First-principles data

Crystal, Symmetry, Case, Theory, Remark, Result
hydroxylated anatase TiO2(001) surface (4.7 terminal OH/nm²), -, "surface Ti atom (bonded to 5 O, and to Cl of the adsorbate; 1.6 Å below the adsorbate-free surface's top heavy atom) beside intact adsorbed MoO2Cl2, at a coverage of 0.78/nm²", HSE06 ΔSCF on r2SCAN+rVV10 geometries, "its lab check passed, but had no case like this; the real surface's full reconstruction is left out; its calibration, in a metal, may not carry over; less sure for a transition metal in a compound", "Ti 2p3/2 BE (vs. E_vac of the adsorbate-free surface, one-point calibration to experiment) 463.72 eV"
chlorinated α-Al2O3(0001) with surface densities of 5.1 nm⁻² terminal Cl and 5.1 nm⁻² bridging OH, -, "reaction O-H* + SiH2Cl2 → O-SiH2Cl* + HCl (first ligand exchange), cell area 1.37 nm²", r2SCAN+rVV10, -, slab HOMO energy vs. vacuum before reaction -8.76 eV; position of the initial slab's lowest empty electronic state relative to E_vac -2.81 eV; post-reaction HOMO level of the slab relative to E_vac (any gaseous by-product removed) -8.22 eV; slab LUMO energy relative to vacuum after the reaction step (any gaseous product removed) -2.84 eV
reaction Al(CH3)3* → Al(CH3)2* + CH3* on Al-terminated γ-TiAl(110) precovered with 3.7 CH3CH(CH3)O per nm², -, supercell area of 1.37 nm², r2SCAN+rVV10//rev-vdW-DF2, "the same calculation in rev-vdW-DF2 missed its lab check on clean surfaces' barriers; the layer rearranges into a higher form than its reference, and a lower one may exist; the search may have missed a lower arrangement of the layer; the barrier may be far too high, as the top wasn't joined to the reactant; no saddle, as the path falls straight to the products; the slab's lower magnetic state isn't used", "highest energy on the proposed pathway, referenced to products adsorbed on separate slabs 1.46 eV; barrier along the proposed path, relative to the gas-phase reactant -0.05 eV"
MgO, Fm-3m, "Al on Mg's site next to a vacancy of Mg, charge 0, spin 1/2, about Cs symmetry", PBEsol on HSE06 geometries, "HSE06, which gave the structure, may spread the hole too far; its structure isn't quite that of the measured centre", total spin population on the Al atoms 0.00 electrons; total spin population on the Mg atoms -0.01 electrons; total spin population on the O atoms 1.01 electrons
bixbyite In2O3(111) ALD starting surface with 3.4 bridging hydroxyls (OH) per nm², -, "reaction O-H* + Ta(NMe2)5 → O-Ta(NMe2)4* + HNMe2 (first ligand exchange), 1.78 nm² supercell", rev-vdW-DF2//r2SCAN+rVV10, r2SCAN+rVV10 missed its lab check on barriers; a barrierless path may exist, Ea (relative to the adsorbed state) 0.21 eV; ETS relative to separated reactants -0.93 eV
C on Si's site near the interface of SiO2 on the polar faces of 4H-SiC (model 3), -, "1.6 Å into the 4H-SiC from interface 2, the C face, (000-1), of 4H-SiC against SiO2, at a site bonded to 4 C", hybrid DFT (HSE06), one site in one model; this method missed its lab check, "isotropic C-13 HFC of the atom with the most spin, q = +1 18.1 MHz"
rutile GeO2 (P42/mnm) with Sn on 2.08% of the Ge sites (7.5×10²⁰ cm⁻³), -, "periodic array of neutral dopants, at the undoped r2SCAN lattice, no spin-orbit coupling", DFT (r2SCAN), the same calculation in HSE06 missed its lab check, theoretical change in the gap between the host-like VBM and CBM on doping 0.049 eV
amorphous Ga-Zn oxide (Ga:Zn = 1:1), -, "Zn atom (bonded to 4 O; 3.72 Å from the defect) at an O vacancy holding two H (charge 0; as two H on metals; the missing O was bonded to 2 Ga and 1 Zn; nearest metals Ga at 1.8 Å, Ga at 2.1 Å, Zn at 2.1 Å, Ga at 3.5 Å and Zn at 3.7 Å)", DFT (r2SCAN), not checked against measurements; a learned potential made the glass; with the core hole its sign may differ, initial-state chemical shift of the Zn 1s binding energy from its mean in the defect-free film 0.40 eV; initial-state chemical shift of the Zn 1s XPS binding energy from the same atom's defect-free value -0.09 eV